| compound | space group | system | functional | density of states within about 0.4 eV of the Fermi level [states/eV per atom] |
|---|---|---|---|---|
| TaMo | R-3m | - | DFT-PBEsol | 0.745 |
| Ni$_{4}$GeSi$_{3}$ | Pm | - | DFT (r2SCAN) | 0.261 |
| Ta$_{2}$WPtSi$_{3}$Ge | Pm | - | revPBE | 0.569 |
| Hf3ZrN4 | Imm2 | Pb substituting for Hf (site 1 of 2), 16.7% Pb | DFT-PBE | 0.286 |